DFT results

[r2SCAN-D4//ωB97X-D3(BJ)] gas-phase ion-pair formation e⁻ + GeCl2(py) → GeCl(py)⁺ + Cl⁻ + e⁻, py: pyridine (remark: not checked against measurements): thermodynamic threshold energy at 0 K = 6.40 eV
[PBEsol at r2SCAN's lattice] alpha-BeO, B_Be–V_Be, charge state +1, C1 symmetry: shortest B–O bond length at the defect = 1.429 Å
[DFT (r2SCAN)] amorphous Ga-Zn oxide (Ga:Zn = 5:1), Ga atom (neighbours O at 1.82, 1.83, 1.86 and 1.88 Å; H at 2.19 Å; nearest metal Ga at 3.01 Å; 2.19 Å from the defect) at interstitial H (charge 0; as H on metal; nearest metals Zn at 1.9 Å, Ga at 1.9 Å, Ga at 2.2 Å, Ga at 2.9 Å and Zn at 2.9 Å) (remark: a learned potential made the glass; this form is never the stable one in HSE06): local s spin magnetization inside the PAW sphere = -0.003 electrons, p component of the local spin magnetization in the PAW sphere = -0.006 electrons, net spin of d character in the atom's projector augmented-wave sphere = 0.000 electrons
[DFT (LDA)] Sr₂TiO₄:La,Al (RP structure, 2 La_Sr and 2 Al_Ti per 4 f.u.), lowest arrangement found, stress-free, space group Pmma, the ideal Ruddlesden-Popper cell's axes a ≤ b, single domain at 0 K and fixed strain (remark: the same calculation in r2SCAN+rVV10 missed its lab check): b-axis large-signal dielectric constant κ for a ±1 MV/cm field swing = 28.8, ΔP_b from 0 to 1 MV/cm (E ∥ b) = 2.46 μC cm⁻², energy-storage density W at E = 1 MV/cm (E ∥ b) = 1.22 J/cm³
[r2SCAN + a Boltzmann size-effect model] Ti3AlC2 (P63/mmc), averaged over orientations, single crystal with fully diffuse surfaces (remark: not checked against measurements; its bulk resistivity comes from a calculation that missed its lab check): electrical resistivity at T = 295 K for a square cross-section interconnect line with 5 nm width = 102 uOhm cm, electrical resistivity at T = 295 K for a square cross-section interconnect line with 10 nm width = 65.9 uOhm cm, electrical resistivity at T = 295 K for a square cross-section interconnect line with 20 nm width = 47.3 uOhm cm, electrical resistivity at T = 295 K for a square cross-section interconnect line with 50 nm width = 36.4 uOhm cm
[optB88-vdW//r2SCAN+rVV10] amorphous Si₃N₄ surface with 4.3 NH₂ nm⁻² and 4.3 NH nm⁻², reaction N-H* + MoO2Cl2 → N-MoO2Cl* + HCl at a full inhibitor layer of benzotriazole (bound by benzotriazole + NH2* → C6H4N3* + NH3; 3.4 per nm²), lateral cell area: 1.16 nm² (remark: not checked against measurements; its edge-sharing tetrahedra may be unusually reactive; one patch of a glass that a learned potential made; other bonds change too; the by-product is still bonded; the slab has a lower form): reaction energy from separated reactants to an intermediate with the byproduct still bound = -0.32 eV
[DD-PBE0 + transition-state theory with r2SCAN prefactors] V_O+2H complex in a-InZnO (In:Zn = 1:2), site-averaged value (remark: a learned potential made the glass; not checked against measurements; a larger cell would probably lower r2SCAN's barrier at some sites): lg of the lowest-barrier 2 metal–H → metal–H + hydroxyl rate in s⁻¹, 0 charge state, 100 °C = -1.3, lg of the lowest-barrier 2 metal–H → metal–H + hydroxyl rate in s⁻¹, 0 charge state, 250 °C = 2.7, lg of the lowest-barrier 2 metal–H → metal–H + hydroxyl rate in s⁻¹, 0 charge state, 400 °C = 5.1
[DFT-PBEsol] 180° domain wall on (010) in polar orthorhombic (Pca21) ZrO₂, -3% biaxial strain across the polar axis, wall with polar layers in register and the tetragonal pattern reversed (locally Pbca) (remark: not checked against measurements): change in polarisation across the wall, with O crossing the cation plane = 127.7 μC cm⁻²